[transition-state theory on r²SCAN+rVV10] amorphous TiO2 with 4.1 OH per nm², reaction O-H* + HfCl4 → O-HfCl3* + HCl at a full inhibitor layer of butanethiol (bound by BuSH + OH* → C4H9S* + H2O; 2.7 per nm²), 1.46 nm² cell, gas at 10 Pa (remark: not checked against measurements; an unconfirmed saddle; one patch of a glass that a learned potential made; with estimated vibrations): Arrhenius activation energy of the surface reaction starting from the adsorbed state at 250 °C = 1.06 eV, log₁₀ of the Arrhenius prefactor for the surface reaction starting from the adsorbed state, in s⁻¹, at 250 °C = 13.1, common logarithm of the forward reaction rate coefficient (per second, from the adsorbed state) at 250 °C = 2.9, common logarithm of the rate coefficient for the reverse process (per second) at 250 °C = 12.2, log10 of the reactive sticking coefficient at 250 °C = 0.0
[transition-state theory on rev-vdW-DF2//r²SCAN+rVV10] bare Mo(110), reaction [C5H7O2]* + Mo(NtBu)2(NMe2)2 → NMe2* + [C5H7O2]Mo(NtBu)2(NMe2)* (Mo(NtBu)2(NMe2)2 = bis(tert-butylimido)bis(dimethylamido)molybdenum) at a full inhibitor layer of acetylacetone (enol) (bound by Hacac → C5H7O2* + ½ H2; 3.3 per nm²), 1.54 nm² cell, gas at 10 Pa (remark: not checked against measurements; from a constrained structure, not a true saddle; with estimated vibrations): Arrhenius activation energy of the surface reaction starting from the adsorbed state at 250 °C = 4.52 eV, common logarithm of the forward reaction rate coefficient (per second, from the adsorbed state) at 250 °C = -34.0, log10 of the reactive sticking coefficient at 250 °C = -48.6
[transition-state theory on optB88-vdW//r²SCAN+rVV10] non-crystalline SiO₂ with 4.1 surface OH groups per square nanometer, reaction O-H* + Hf(MeCp)2Me2 → O-Hf(MeCp)2Me* + CH4 (Hf(MeCp)2Me2 = dimethylbis(methylcyclopentadienyl)hafnium) at a full inhibitor layer of acetic acid (bound by AcOH + OH* → C2H3O2* + H2O; 3.4 per nm²), less one molecule per cell,, 1.45 nm² surface unit cell, gas-phase pressure of 10 Pa (remark: not checked against measurements; an unconfirmed saddle; one patch of a glass that a learned potential made; the slab has a lower form; with estimated vibrations): Arrhenius activation energy of the surface reaction starting from the adsorbed state at 250 °C = 0.59 eV, common logarithm of the forward reaction rate coefficient (per second, from the adsorbed state) at 250 °C = 5.5, common logarithm of the rate coefficient for the reverse process (per second) at 250 °C = -12.5, log10 of the reactive sticking coefficient at 250 °C = -4.0
[transition-state theory on HSE06-D3(BJ)//r²SCAN+rVV10] Si(100)-(2×1) with H-Si-Si-H surface dimers (one H per dimer atom), reaction Mo(CO)6 → Mo(CO)5* + CO, 1.18 nm² surface unit cell, gas-phase pressure of 10 Pa (remark: r2SCAN+rVV10 missed its lab check on sticking probabilities): Arrhenius activation energy of the surface reaction starting from the adsorbed state at 250 °C = 1.37 eV, common logarithm of the forward reaction rate coefficient (per second, from the adsorbed state) at 250 °C = 0.4, common logarithm of the rate coefficient for the reverse process (per second) at 250 °C = 4.4, log10 of the reactive sticking coefficient at 250 °C = -12.1
[transition-state theory on r²SCAN+rVV10] bare amorphous HfO₂ substrate, reaction [C2H6N]* + MoCl5 → Cl* + [C2H6N]MoCl4* at a full inhibitor layer of (dimethylamino)trimethylsilane (bound by SiMe3(NMe2) → SiC3H9* + C2H6N*; 0.8 per nm²), 1.19 nm² surface unit cell, gas-phase pressure of 10 Pa (remark: not checked against measurements; from a constrained structure, not a true saddle; one patch of a glass that a learned potential made; the true top may be higher; with estimated vibrations): Arrhenius activation energy of the surface reaction starting from the adsorbed state at 400 °C = 1.95 eV, log₁₀ of the Arrhenius prefactor for the surface reaction starting from the adsorbed state, in s⁻¹, at 400 °C = 13.2, common logarithm of the forward reaction rate coefficient (per second, from the adsorbed state) at 400 °C = -1.4, common logarithm of the rate coefficient for the reverse process (per second) at 400 °C = -2.5, log10 of the reactive sticking coefficient at 400 °C = 0.0
[transition-state theory on r²SCAN+rVV10] clean Ru(0001), reaction CoCp(CO)2 → C7H4CoO2* + H* (by C-H scission; CoCp(CO)2 = dicarbonyl(cyclopentadienyl)cobalt) at a full inhibitor layer of (dimethylamino)trimethylsilane (bound by SiMe3(NMe2) → SiC5H14N* + ½ H2; 1.9 per nm²), 1.57 nm² surface unit cell, gas-phase pressure of 10 Pa (remark: not checked against measurements; from a constrained structure, not a true saddle; the inhibitors move aside, over an unknown barrier; the rate leaves out the wait in a deeper state, so may be far too fast; the top may be a constrained point on the way into the layer; with estimated vibrations): Arrhenius activation energy of the surface reaction starting from the adsorbed state at 250 °C = 0.71 eV, log₁₀ of the Arrhenius prefactor for the surface reaction starting from the adsorbed state, in s⁻¹, at 250 °C = 12.0, common logarithm of the forward reaction rate coefficient (per second, from the adsorbed state) at 250 °C = 5.2, common logarithm of the rate coefficient for the reverse process (per second) at 250 °C = -10.1, log10 of the reactive sticking coefficient at 250 °C = -9.0
[transition-state theory on ωB97M-V//r²SCAN+rVV10] non-crystalline Al₂O₃ with 7.2 surface OH groups per square nanometer, reaction [C2H5O]* + Mo(cht)(CO)3 → [C2H5O]Mo(cht)(CO)2* + CO (Mo(cht)(CO)3 = tricarbonyl(cycloheptatriene)molybdenum) at a full inhibitor layer of ethanol (bound by EtOH + OH* → C2H5O* + H2O; 5.4 per nm²), less one molecule per cell,, 1.11 nm² surface unit cell, gas-phase pressure of 10 Pa (remark: not checked against measurements; a spectator ligand has slipped on or left its metal; from a constrained structure, not a true saddle; one patch of a glass that a learned potential made; the slab has a lower form; with estimated vibrations): Arrhenius activation energy of the surface reaction starting from the adsorbed state at 250 °C = 1.19 eV, common logarithm of the forward reaction rate coefficient (per second, from the adsorbed state) at 250 °C = 1.7, common logarithm of the rate coefficient for the reverse process (per second) at 250 °C = 9.3, log10 of the reactive sticking coefficient at 250 °C = -8.2
[transition-state theory on rev-vdW-DF2//r²SCAN+rVV10] clean W(110), reaction HfCp(NMe2)3 → C11H22HfN3* + H* (by C-H scission; HfCp(NMe2)3 = (cyclopentadienyl)tris(dimethylamido)hafnium) at a full inhibitor layer of acetic acid (bound by AcOH → C2H3O2* + ½ H2; 7.4 per nm²), less one molecule per cell,, 1.48 nm² surface unit cell, gas-phase pressure of 10 Pa (remark: not checked against measurements; with estimated vibrations): Arrhenius activation energy of the surface reaction starting from the adsorbed state at 250 °C = 2.37 eV, common logarithm of the forward reaction rate coefficient (per second, from the adsorbed state) at 250 °C = -14.7, log10 of the reactive sticking coefficient at 250 °C = -30.8
[transition-state theory on optB88-vdW//r²SCAN+rVV10] pristine TiN(100), reaction MoF6 → MoF5* + F* at a full inhibitor layer of aniline (bound by aniline → C6H6N* + ½ H2; 4.5 per nm²), 1.78 nm² surface unit cell, gas-phase pressure of 10 Pa (remark: not checked against measurements; from a constrained structure, not a true saddle; the adsorbed precursor is ionized, so this holds only at about one per cell; the rate leaves out the wait in a deeper state, so may be far too fast; the top may be a constrained point on the way into the layer; with estimated vibrations): Arrhenius activation energy of the surface reaction starting from the adsorbed state at 400 °C = 1.55 eV, common logarithm of the forward reaction rate coefficient (per second, from the adsorbed state) at 400 °C = 0.5
[transition-state theory on rev-vdW-DF2//r²SCAN+rVV10] model native oxide of Mo: a-MoO₃, 4.1 OH nm⁻², reaction O-H* + MoO2Cl2 → O-MoO2Cl* + HCl at a full inhibitor layer of (dimethylamino)trimethylsilane (bound by SiMe3(NMe2) + H* → SiC3H9* + C2H7N; 2.7 per nm²), 1.46 nm² surface unit cell, gas-phase pressure of 10 Pa (remark: not checked against measurements; a surface atom is drawn up, over an unknown barrier; from a constrained structure, not a true saddle; one patch of a glass that a learned potential made; the products lie above the transition state; with estimated vibrations): Arrhenius activation energy of the surface reaction starting from the adsorbed state at 400 °C = 0.29 eV, common logarithm of the forward reaction rate coefficient (per second, from the adsorbed state) at 400 °C = 11.0, log10 of the reactive sticking coefficient at 400 °C = -5.2
[transition-state theory on optB88-vdW//r²SCAN+rVV10] bare Cu(111), reaction [CH3S]* + HfCl4 → Cl* + [CH3S]HfCl3 at a full inhibitor layer of methanethiol (bound by MeSH → CH3S* + ½ H2; 6.1 per nm²), 1.48 nm² cell, gas at 10 Pa (remark: not checked against measurements; from a constrained structure, not a true saddle; with estimated vibrations): Arrhenius activation energy of the surface reaction starting from the adsorbed state at 250 °C = 0.60 eV, common logarithm of the forward reaction rate coefficient (per second, from the adsorbed state) at 250 °C = 7.4, log10 of the reactive sticking coefficient at 250 °C = -6.4
[transition-state theory on r²SCAN+rVV10] amorphous Si3N4 with 4.3 NH2 and 4.3 NH per nm², reaction [C5H7O2]* + Ru(dmbd)(CO)3 → [C5H7O2]Ru(dmbd)(CO)2* + CO (Ru(dmbd)(CO)3 = tricarbonyl(2,3-dimethylbutadiene)ruthenium) at a full inhibitor layer of acetylacetone (enol) (bound by Hacac + NH2* → C5H7O2* + NH3; 3.4 per nm²), less one molecule per cell,, 1.16 nm² cell, gas at 10 Pa (remark: not checked against measurements; an unconfirmed saddle; its edge-sharing tetrahedra may be unusually reactive; one patch of a glass that a learned potential made; the slab has a lower form; with estimated vibrations): Arrhenius activation energy of the surface reaction starting from the adsorbed state at 250 °C = 1.83 eV, log₁₀ of the Arrhenius prefactor for the surface reaction starting from the adsorbed state, in s⁻¹, at 250 °C = 14.2, common logarithm of the forward reaction rate coefficient (per second, from the adsorbed state) at 250 °C = -3.5, common logarithm of the rate coefficient for the reverse process (per second) at 250 °C = 7.6, log10 of the reactive sticking coefficient at 250 °C = -15.5
[transition-state theory on optB88-vdW//r²SCAN+rVV10] a-WO₃ surface (4.1 OH nm⁻²) representing the native oxide of tungsten, reaction [C4H12NSi]H* + Hf(NMe2)4 → [C4H12NSi]Hf(NMe2)3* + HNMe2 (Hf(NMe2)4 = tetrakis(dimethylamido)hafnium) at a full inhibitor layer of bis(dimethylamino)dimethylsilane (bound by SiMe2(NMe2)2 + 2 H* → SiC4H13N* + C2H7N; 2.0 per nm²), less one molecule per cell,, 1.46 nm² surface unit cell, gas-phase pressure of 10 Pa (remark: not checked against measurements; one patch of a glass that a learned potential made; with estimated vibrations): Arrhenius activation energy of the surface reaction starting from the adsorbed state at 250 °C = 0.94 eV, common logarithm of the forward reaction rate coefficient (per second, from the adsorbed state) at 250 °C = 2.2, common logarithm of the rate coefficient for the reverse process (per second) at 250 °C = 5.5, Arrhenius activation energy for desorption of the gaseous product at 250 °C = 0.64 eV, log10 k_des (k_des in s⁻¹) for the gaseous product at 250 °C = 9.3, log10 of the reactive sticking coefficient at 250 °C = -6.4
[transition-state theory on rev-vdW-DF2//r²SCAN+rVV10] clean Co(0001), reaction Ta(NMe2)5 → C10H29N5Ta* + H* (by C-H scission; Ta(NMe2)5 = pentakis(dimethylamido)tantalum), 0.84 nm² surface unit cell, gas-phase pressure of 10 Pa (remark: this method missed its lab check on sticking probabilities; crowded by its periodic images): Arrhenius activation energy of the surface reaction starting from the adsorbed state at 250 °C = 0.34 eV, common logarithm of the forward reaction rate coefficient (per second, from the adsorbed state) at 250 °C = 9.2, common logarithm of the rate coefficient for the reverse process (per second) at 250 °C = 7.5, log10 of the reactive sticking coefficient at 250 °C = 0.0
[transition-state theory on ωB97M-V//r²SCAN+rVV10] Si₀.₅Ge₀.₅(100)-(2×1) slab with one Cl adsorbed on each atom of the surface dimers, reaction Cl* + SiHCl3 → H* + SiCl4, 1.22 nm² surface unit cell, gas-phase pressure of 10 Pa (remark: r2SCAN+rVV10 missed its lab check on sticking probabilities; one random arrangement of the alloy): Arrhenius activation energy of the surface reaction starting from the adsorbed state at 250 °C = 1.89 eV, common logarithm of the forward reaction rate coefficient (per second, from the adsorbed state) at 250 °C = -6.6, common logarithm of the rate coefficient for the reverse process (per second) at 250 °C = -9.2, log10 of the reactive sticking coefficient at 250 °C = -20.5
[transition-state theory on HSE06-D3(BJ)//r²SCAN+rVV10] (3 NH₂ + 1 NH₃) per 4 top Al atoms on AlN(0001), reaction N-H* + MoF6 → N-MoF5* + HF, 1.00 nm² surface unit cell, gas-phase pressure of 10 Pa (remark: r2SCAN+rVV10 missed its lab check on sticking probabilities; a lower path may exist; a proton moves first, over the path's highest saddle; includes a surface proton's move; other bonds change too; the polar slab has an unscreened field): Arrhenius activation energy of the surface reaction starting from the adsorbed state at 250 °C = 0.34 eV, common logarithm of the forward reaction rate coefficient (per second, from the adsorbed state) at 250 °C = 10.1